* FeNiBi2 in Cmmm, -2.4% uniaxial strain along [100]: PBEsol a-axis lattice constant 5.264 Å, b-axis lattice constant 9.886 Å, lattice parameter c 8.957 Å, ρ_calc 11.38 g cm⁻³, mean NN distance 2.661 Å, min. Ni–1NN distance 2.632 Å
* In2GaAlN4 in P3m1, -1.6% biaxial strain in the (0001) plane: PBEsol a-axis lattice constant 3.279 Å, lattice parameter c 22.10 Å, ρ_calc 6.173 g cm⁻³, mean NN distance 1.971 Å, min. Ga–1NN distance 1.915 Å, longest Ga–neighbour distance in the first coordination sphere 1.995 Å